Crystal; Space group; System; Method; Remark; Result; experiment
SrMgS2O8; R-3; -; PBEsol+D3(BJ); -; formation energy -2.29 eV per atom; -
titanium nitride (TiN); P-62m; on the lattice of TiO; HISS; -; lowest optical phonon at the zone centre (negative if imaginary) 207.0 cm⁻¹; -
cubic ZnSe; -; -; PBEsol; doubtful; static dielectric constant 10.3; static permittivity = 9.25 (cubic, constant stress)
scandium telluride (Sc2Te3); C2/c; at 2 GPa; rev-vdW-DF2; -; calculated band gap 0.00 eV; -
magnesium aluminum selenide (MgAl2Se4); P-42m; -; LDA; -; "elastic constant C33 56.22 GPa; elastic constant C44 24.05 GPa; Poisson's ratio (Hill average) 0.301; longitudinal speed of sound in a polycrystal 4.290 km/s; transverse speed of sound in a polycrystal 2.289 km/s; elastic Debye temperature 264.0 K"; -
Hg2Zn3SSe4; R3m; +2.4% biaxial strain in the (11-20) plane; vdW-DF-C09; -; "energy relative to the unstrained cell 7.664 meV/atom; mean in-plane stress, positive in tension 2.176 GPa"; -
Sr4As2ClBr; P2/m; +1% biaxial strain in the (100) plane; WC; -; calculated smallest direct gap 1.229 eV; -
Mg2In2O5; R3m; +1.5% uniaxial strain along [0001]; r2SCAN; without LO-TO splitting; highest zone-center phonon frequency 693 cm⁻¹; -
Cd6HgSe3Te4; R3m; -; Stillinger-Weber (force field); -; bulk modulus 47 GPa; -
lead germanide (Pb3Ge11); R3m; -; PET-OMAD-S (machine-learned potential); -; volume 26.5 Å³ per atom; -
intermetallic MgPd2Ag; Fm-3m; -; MVS; -; "density of states within about 0.2 eV of the Fermi level 0.198 states/eV per atom; mean Fermi velocity 9.848 10⁵ m/s"; -
intermetallic LaNiZn; P4/nmm; on the lattice of LaNiAl; vdW-DF3-opt2; -; density of states within about 0.2 eV of the Fermi level 1.052 states/eV per atom; -
TiAl3-type Pd3In; -; at 5 GPa; vdW-DF2; -; volume 17.4 Å³ per atom; -
InGa2AlAs4; P-42m; -; PBEsol; -; volume 24.0 Å³ per atom; -
V2Au; C2/m; -1.6% uniaxial strain along [001]; r2SCAN; -; "density of states within about 0.2 eV of the Fermi level 0.952 states/eV per atom; energy relative to the unstrained cell 1.272 meV/atom; uniaxial stress, positive in tension -1.658 GPa"; -
BaSr2CdTe4; P2/m; -; MACE-MPA-0 (machine-learned potential); -; formation energy -1.34 eV per atom; -
intermetallic PtGa; P63/mmc; -; CHGNet 0.3.0 (machine-learned potential); -; volume 17.2 Å³ per atom; -
In2Al5As4P3; R3m; -0.5% biaxial strain in the (0001) plane; PBEsol; -; "energy relative to the unstrained cell 0.562 meV/atom; mean in-plane stress, positive in tension -0.782 GPa"; -
NbAgCu4; F-43m; -; r2SCAN; -; lowest optical phonon at the zone centre (negative if imaginary) 103.8 cm⁻¹; -
intermetallic TaNb2Ga; P4/mmm; -; HSE06; -; elastic Debye temperature 365.8 K; -
MgCdAs4; F222; -; HSE06; -; calculated band gap 1.56 eV; -
potassium hafnium nitride (KHf2N3); P-3m1; -; r2SCAN; -; volume 13.8 Å³ per atom; -
SrNiSeO6; P312; at 6 GPa; r2SCAN; -; static dielectric constant 9.8; -
calcium silicide (Ca2Si); Fm-3m; -; LDA; without LO-TO splitting; highest zone-center phonon frequency 231 cm⁻¹; -